Simulation summary

r2SCAN + SOC run on Fe2VSc (space group P4/mmm, tetragonal) finished: m_orb(Sc) for M ∥ c = -0.006 Bohr magnetons, m_orb(Fe) for M ∥ c = 0.055 Bohr magnetons, m_orb(Sc) for M ∥ a = -0.009 Bohr magnetons, m_orb(Fe) for M ∥ a = 0.055 Bohr magnetons
DFT-r2SCAN run on InAuY4O (space group Cmcm, orthorhombic), 197Au Mössbauer parameters finished: electric quadrupole splitting at the gold nucleus = 5.04 mm/s, gold electric field gradient (V_zz) = 47.5 ×10²¹ V/m², asymmetry parameter η of the Au EFG tensor = 0.05
r2SCAN with HSE06 band edges run on Zr3N4 (space group Pnma, orthorhombic), Ta at the Zr position, site 4c at 0.07 0.25 0.12, in equilibrium with the phases into which the crystal would decompose (remark: further charges may be stable) finished: defect formation energy at mid-gap = -0.63 eV
DFT-r2SCAN run on In14ZnMg (space group P4/mmm, tetragonal) finished: hull distance = 51 meV atom⁻¹
DFT-HSE06 run on F-43m InAs(100) with an I-42d CdSnAs2(100) overlayer, fit 3 (remark: not checked against measurements) finished: band offset VBM(film) − VBM(substrate) = 0.05 eV, band offset CBM(film) − CBM(substrate) = -0.04 eV
r2SCAN+U run on GeVO4 (space group I-4), at 300 K finished: phonon frequency at which cumulative κ_lat reaches 50% of the total = 61 cm-1, phonon frequency at which cumulative κ_lat reaches 90% of the total = 183 cm-1
HSE06 + SOC run on Ta4Sr5O15 (space group P-3c1, trigonal), n-type conduction finished: maximum PF/τ at room temperature with a Seebeck coefficient of at least 100 μV/K in magnitude = 4.1 ×10¹⁰ W/(m K² s)
r2SCAN with HSE06 band edges run on TmRbP4O12 (space group P21/c, monoclinic), interstitial Rb, in the growth that favours it most (remark: further charges may be stable) finished: ΔE_f(q = +1) with the Fermi energy at the VBM = -1.85 eV
DFT-r2SCAN run on CuMn2O5 (space group C2/c) finished: Curie temp. = 176 K, mean-field transition temperature T_MF = 290 K, Curie-Weiss temperature θ_CW = -86 K, bandwidth of spin-wave excitations = 245 meV, spin-wave stiffness coefficient = 81 meV Å², exchange constant A = 2.1 pJ/m
HSE06 + SOC run on TiCoRuAl (space group F-43m), holes finished: 900 K Seebeck coefficient when doped to 1e+18 carriers per cubic centimeter = 209 uV/K, 900 K Seebeck coefficient when doped to 1e+19 carriers per cubic centimeter = 415 uV/K, 900 K Seebeck coefficient when doped to 1e+20 carriers per cubic centimeter = 257 uV/K, 900 K Seebeck coefficient when doped to 1e+21 carriers per cubic centimeter = 109 uV/K
DFT-r2SCAN run on Th(AsO4)F (space group C2/m), at 300 K finished: phonon frequency at which cumulative κ_lat reaches 90% of the total = 157 cm-1
HSE06 + SOC run on ScLaBa3S6 (space group R-3c, rhombohedral), p-type carriers finished: (PF/τ)_max (600 K) = 21 ×10¹⁰ W/(m K² s), (PF/τ)_max (900 K) = 27 ×10¹⁰ W/(m K² s)